| crystal | system | method | remark | binding energy E_b of the gallium 2p3/2 level with respect to the vacuum level of the surface without adsorbates (calibrated to one measured line) [eV] |
|---|---|---|---|---|
| bare (010) face of beta-Ga₂O₃ | surface Ga atom (bonded to 4 O, and to Cl of the adsorbate; 0.3 Å below the adsorbate-free surface's top heavy atom) beside reacted HfCl4 (split into Cl3Hf (on Ga and O) and Cl (on Ga)), adsorbed at a surface density of 0.73 × 10¹⁴ per cm² | r2SCAN ΔSCF on r2SCAN+rVV10 geometries | its lab check passed, but had no case like this; the surface is metastable, as it has a lower form; its calibration, in a metal, may not carry over; other products may be lower | 1123.25 |